First-principles data

tetragonal Al$_{2}$GaN$_{3}$ [I4/mmm], biaxially strained by -1.6% in the (001) plane | r2SCAN meta-GGA | strain normal to the (001) plane: 1.448 %